First-principles data

Q: What does DFT-r2SCAN give for tetragonal LaPdGaN (P4/nmm)?
A: The ε″ (interband, 0.5 eV) is 16, the ε″ (interband, 0.75 eV) is 10, the ε″ (interband, 1 eV) is 8.7, the ε″ (interband, 1.25 eV) is 9.7, the ε″ (interband, 1.5 eV) is 8.4 and the ε″ (interband, 2 eV) is 4.9.

Q: What does DFT-r2SCAN give for Ti2VMo5 (I4/mmm)?
A: The ε″ (interband, 0.5 eV) is 84, the ε″ (interband, 0.75 eV) is 41, the ε″ (interband, 1 eV) is 30, the ε″ (interband, 1.25 eV) is 27, the ε″ (interband, 1.5 eV) is 26 and the ε″ (interband, 2 eV) is 27.

Task: estimate the DFT-r2SCAN result for orthorhombic Pt5Cu (Cmmm).
Answer: ε″ (interband, 0.5 eV) 153, ε″ (interband, 0.75 eV) 108, ε″ (interband, 1 eV) 81, ε″ (interband, 1.25 eV) 52, ε″ (interband, 1.5 eV) 35 and ε″ (interband, 2 eV) 22

Task: estimate the DFT-r2SCAN result for orthorhombic Ag5Zn6Ga (Immm).
Answer: ε″ (interband, 3 eV) 9.5 and ε″ (interband, 5 eV) 2.5

Task: estimate the DFT-r2SCAN result for tetragonal YRu2GeP (I4mm).
Answer: ε″ (interband, 3 eV) 11 and ε″ (interband, 5 eV) 9.9

Q: What does DFT-r2SCAN give for orthorhombic Sc3Al5 (Cmcm)?
A: The ε″ (interband, 3 eV) is 12 and the ε″ (interband, 5 eV) is 12.

Q: What does DFT-r2SCAN give for orthorhombic La6In5Bi (Immm)?
A: The ε″ (interband, 0.5 eV) is 52, the ε″ (interband, 0.75 eV) is 43, the ε″ (interband, 1 eV) is 28, the ε″ (interband, 1.25 eV) is 25, the ε″ (interband, 1.5 eV) is 23 and the ε″ (interband, 2 eV) is 23.

Q: What does DFT-r2SCAN give for orthorhombic Ca2Au3In4 (Pnma)?
A: The ε″ (interband, 0.5 eV) is 82, the ε″ (interband, 0.75 eV) is 59, the ε″ (interband, 1 eV) is 44, the ε″ (interband, 1.25 eV) is 32, the ε″ (interband, 1.5 eV) is 26 and the ε″ (interband, 2 eV) is 21.